Computed values

According to DFT-HSE06, SrLiCuO$_{2}$ in Imma, No. 74 (1 + 1 superlattice) has a hole mass (harmonic mean over directions) of 0.829 m_e.

At the DFT-PBEsol level, Pd$_{3}$Pt$_{3}$Cu$_{4}$ in P2/c, No. 13 (2 + 2 superlattice) shows an elastic Debye temperature of 319.9 K.